DFT results

compound  space group  functional  formation energy [eV atom⁻¹]
Rb2CaSn  P63/mmc  HSE06+D3  -0.3
AcThZn2SiAsO2  P4mm  HSE06  -1.9
GeICl  Pnma  rev-vdW-DF2  -0.6
Ru4AlSi3  R-3m  r²SCAN  -0.7
Li2PtH4  I4/mmm  r²SCAN  -0.5
InSn4  P6/mmm  r²SCAN  0.1
GeTe3  R-3m  vdW-DF3-opt2  0.0
LiCuFeSnS4  Pc  r²SCAN  -0.7